DFT results

With r²SCAN+rVV10, we obtain for Si-for-Hf substitution at the (100)-plane 180° ferroelectric domain wall in o-phase (Pca2_1) Hf$_{0.5}$Zr$_{0.5}$O$_2$ (cation-ordered (planes alternating along c), tetragonal pattern and polar-layer alignment preserved, q = 0 defect at (0, 0, 0) referred to the nonpolar parent cell, 51 Å² of boundary per defect) (remark: not checked against measurements; the defect partly reverses its neighbours) a size of its energy difference between the two domains of 0.015 eV.